compound, space group, case, theory, DOS within ~0.4 eV of EF [states/eV per atom]
Zr-Au-Ga compound Zr6AuGa, Pm-3, "silicon on the gallium site, 1 in 4", DFT (r2SCAN), 0.846
BaSrPt4GeSb3, I212121, -, DFT (r2SCAN), 0.455
Mo-Cu compound MoCu5, P2/m, -, optPBE-vdW, 0.555
Si5C, P-4m2, -, TM, 0.059